Simulation summary

We ran revTPSS on RuCoB2 [#11] (remark: doubtful: it includes the strain energy of another functional's geometry) and found that its heat of formation is -0.31 eV/atom.